Simulation summary

MoAl5 (space group C2/c), Sb substituting for Mo, 1 in 6 by r2SCAN+SOC (remark: doubtful: it includes the strain energy of another functional's geometry) → energy of substitution 4.72 eV
Hf2Ge (space group I4/mcm, No. 140), Pt atom occupying a Ge lattice site, 1 out of 8 by SCAN+rVV10 (remark: doubtful: it includes the strain energy of another functional's geometry) → energy of substitution -0.12 eV
Ba2Ag3In4Ga (space group C222, No. 21), Pb atom occupying an In lattice site (site 3 of 3), 1 out of 12 by HSE06 hybrid DFT → energy of substitution 0.04 eV
rhombohedral perovskite LaCuO3, Co atom occupying a Cu lattice site, 1 out of 8 by r2SCAN meta-GGA (remark: doubtful: the cells may be in different spin or electronic states, so their differences needn't come from the stated change) → energy of substitution -2.21 eV
Sc5SiS5 (space group C2/m), Y substituting for Sc (site 1 of 3), 1 in 20 by r2SCAN+SOC (remark: doubtful: it includes the strain energy of another functional's geometry) → energy of substitution -0.16 eV
Zr3RuZn2 (space group P-3m1, No. 164), Au atom occupying a Zn lattice site, 1 out of 12 by SOGGA11 (remark: doubtful: it includes the strain energy of another functional's geometry) → energy of substitution -0.66 eV
VNi2Ga (space group Fm-3m), W substituting for V, 1 in 8 by vdW-DF2 (remark: doubtful: it includes the strain energy of another functional's geometry) → energy of substitution 1.04 eV
CrPd9Au2 (space group P4/mmm, No. 123), Ag atom occupying an Au lattice site, 1 out of 4 by MACE-MPA-0 (machine-learned potential) (remark: not the ground state) → energy of substitution 0.14 eV
Ca2SnO4 (space group Pbam, No. 55), Au atom occupying a Sn lattice site, 1 out of 4 by HSE06 hybrid DFT → energy of substitution 6.16 eV
Ba2LaNbO6 (space group C2/m), Cd substituting for Nb, 1 in 4 by HSE06 hybrid DFT (remark: doubtful: it includes the strain energy of another functional's geometry) → energy of substitution 13.23 eV
V3Mo (space group Fm-3m, No. 225), Ti atom occupying a Mo lattice site, 1 out of 8 by PET-OMAD-S (machine-learned potential) → energy of substitution 0.49 eV
CdHg2Se2Te (space group Cm, No. 8), S atom occupying a Te lattice site, 1 out of 6 by r2SCAN meta-GGA → energy of substitution -0.18 eV